Calculated properties

compound; case; functional; remark; segregation energy from an interstitial site in bulk NiAl (negative if bound) [eV]
O interstitial at the asymmetric Σ75 (3 -4 0)/(2 -11 10) GB (θ = 52.2°) in CsCl-structured NiAl; ML-potential energy ranking 17 of 141 (1 = lowest energy), solute loading 0.81 atoms per nm²; r²SCAN; "not checked against measurements; counted from an added atom in the bulk, though it's lower there on a host's site; may depend on the cell's size"; -1.40